Simulation summary

When tetragonal MgTiCo₆C₂ (P4/mmm) (+1% uniaxial strain parallel to [100]) is calculated with DFT-r2SCAN, the strain-induced change in total energy is 1.160 meV atom⁻¹ and the uniaxial stress (+ tensile, − compressive) is 3.564 GPa.